Simulation summary

When CaZn2Sb2 [Amm2] is calculated with GGA-PBEsol, the near-Fermi-level density of states (DOS, window half-width ≈ 0.4 eV) is 0.141 states/eV per atom. We ran GGA-PBEsol on a neutral silver vacancy defect in SrMg3Ag2 [P6/mmm] (36 atoms/cell) and found that its near-Fermi-level density of states (DOS, window half-width ≈ 0.4 eV) is 0.531 states/eV per atom. When a (001)-oriented Sc3SeS2 surface [Immm] (thickness t = 11.1 Å) is calculated with r²SCAN, the average nearest-neighbor distance is 2.597 Å, the slab thickness between the outermost nuclei is 9.490 Å and the shortest interatomic contact is 2.566 Å. We ran PET-OMAD-S (machine-learned potential) on neutral antisite copper on the ruthenium sublattice in RuCu3Al4 [P4/mmm] (relative to the pure elements, supercell of 32 atoms) and found that its formation energy E_f is 1.02 eV. We ran r²SCAN on neutral antisite sodium on the lithium sublattice in NaLi2Sb [Fm-3m] (32 atoms/cell) and found that its avg. 1NN radial relaxation around the defect (+ outward, − inward) is 0.062 Å and its largest displacement of a host atom is 0.069 Å. We ran r²SCAN on a neutral In vacancy (next to 3 Bi and 9 In) in In5Bi [R32] (24-atom cell) and found that its near-Fermi-level density of states (DOS, window half-width ≈ 0.4 eV) is 0.473 states/eV per atom. When ordered Sn0.5Si1.5GeC [P3m1] is calculated with LDA, the near-Fermi-level density of states (DOS, window half-width ≈ 0.4 eV) is 0.129 states/eV per atom. When Ca3S5O [Imm2] is calculated with HSE, the average distance from S to the nearest atom is 2.014 Å. When substitutional gold on the platinum site (site 1 of 5) in Pt7Ag5 [Pmm2] (site fraction 1/21) is calculated with MACE-MPA-0 (machine-learned potential), the energy of substitution is -0.02 eV. We ran GGA-PBEsol on a (100)-oriented IrRh2Zn surface [I4/mmm] (thickness t = 7.6 Å) and found that its vacuum work function is 5.12 eV. When the (0001) surface of YLuO3 [R-3] (5.0 Å film) is calculated with r²SCAN, the computed lowest direct bandgap is 2.660 eV. When a substitutional vanadium impurity in Cu (copper) (with 12.5% vanadium) is calculated with r²SCAN, the near-Fermi-level density of states (DOS, window half-width ≈ 0.4 eV) is 0.475 states/eV per atom, the degree of spin polarisation around E_F is 21.90 %, the total spin moment per cell is 3.048 μ_B and the largest local spin magnetic moment μ_spin is 2.284 μ_B. We ran r²SCAN+rVV10 on P substituting for C (site 2 of 2) in Si4C3Ge [Pmm2] (1 in 12) and found that its near-Fermi-level density of states (DOS, window half-width ≈ 0.4 eV) is 0.139 states/eV per atom. We ran HSE on Ga6PSb2As3 [P1] and found that its ρ is 5.219 g/cm3, its average nearest-neighbor distance is 2.457 Å, its length of lattice vector a is 5.795 Å, its cell length b is 7.096 Å, its cell length c is 8.198 Å and its average distance d_avg from As to the 4 nearest atoms is 2.475 Å. We ran LDA on a neutral lead vacancy defect in Sr4PbO5 [I4] (40 atoms/cell) (remark: doubtful) and found that its computed widest gap in the density of states around E_F is 1.477 eV. When Al5PSb4 [Imm2] is calculated with SCAN, the harmonic average of the effective mass of holes over crystal directions is 0.295 m₀. When substitutional bromine on the selenium site (site 2 of 2) in Pb6SSe2Te3 [P3m1] (site fraction 1/8) is calculated with r²SCAN, the length of lattice vector a is 4.486 Å, the cell length c is 21.90 Å, the mean distance between the dopant and its 6 nearest neighbours is 3.261 Å and the relative change in mean atomic volume is 0.778 %. We ran HISS on a neutral I vacancy in Mg2VI6 [P-31m] (27-atom cell) (remark: doubtful) and found that its computed widest gap in the density of states around E_F is 2.443 eV. We ran r²SCANh on HfSnPtS6 [P3m1] and found that its computed widest gap in the density of states around E_F is 1.645 eV and its computed ε(lowest unoccupied) − ε(highest occupied) is 1.645 eV. We ran r²SCAN on a (110)-oriented PtAgCu2 surface [P4/mmm] (thickness t = 7.9 Å) (remark: doubtful) and found that its near-Fermi-level density of states (DOS, window half-width ≈ 0.2 eV) is 0.439 states/eV per atom. When Cs2LiSb [Cmcm] is calculated with r²SCAN (remark: doubtful), the harmonic average of the effective mass of holes over crystal directions is 1.803 m₀. When Sc5O2 [C2/c] is calculated with SevenNet-l3i5 (machine-learned potential), the Voigt–Reuss–Hill shear modulus is 63.86 GPa, the polycrystalline Young's modulus (Hill) is 166.8 GPa and the Poisson's ratio from the Hill-averaged bulk and shear moduli is 0.306. When Ni9Hf4Ti5 [P31m] is calculated with r²SCAN, the total magnetic moment per atom is 0.12 μB per atom. When a neutral lithium interstitial in haydeeite (MgH6Cu3O6Cl2) (36 atoms/cell) is calculated with PBE0-1/3 (remark: doubtful: the moment doesn't fit the electron count, so bands are partly filled on this k-mesh), the computed widest gap in the density of states around E_F is 2.926 eV, the computed ε(lowest unoccupied) − ε(highest occupied) is 0.000 eV, the total spin moment per cell is 4 μ_B and the largest local spin magnetic moment μ_spin is 0.774 μ_B. We ran r²SCAN on a sheet of NbW2S4Te2 [Cm] (N = 2 layers) and found that its near-Fermi-level density of states (DOS, window half-width ≈ 0.2 eV) is 0.355 states/eV per atom. When a (10-10)-oriented PbSnSSe surface [R-3m] (thickness t = 4.8 Å) is calculated with rMS-RPBEl (remark: doubtful: a label or description may not fit the structure that was computed), the conduction band minimum below the vacuum level is 3.95 eV. When Cs2HfCl5I [I4mm] is calculated with PET-OMat-S+D3(BJ) (machine-learned potential), the formation energy per atom is -2.20 eV atom⁻¹. When BaIrNiAs2 [I-4m2] is calculated with HSE, the computed band gap is 0.00 eV. When a (101)-oriented Zr5Ti4Ir4 surface [I4/m] (thickness t = 4.0 Å) is calculated with r²SCAN, the vacuum work function is 3.16 eV. We ran r²SCAN on a neutral hafnium vacancy defect (site 2 of 2) in Hf4GeC2S [P-6m2] (32 atoms/cell) and found that its avg. 1NN radial relaxation around the defect (+ outward, − inward) is 0.114 Å and its largest displacement of a host atom is 0.142 Å. We ran r²SCAN on a neutral yttrium vacancy defect (site 3 of 3) in Y5SiSe5 [P-1] (33 atoms/cell) and found that its avg. 1NN radial relaxation around the defect (+ outward, − inward) is 0.051 Å and its largest displacement of a host atom is 0.134 Å. When a (11-20)-oriented BaZnSn surface [P6_3/mmc] (thickness t = 9.3 Å) is calculated with HSE (remark: doubtful: this k-mesh is coarse for a metal), the conduction band minimum below the vacuum level is 2.76 eV.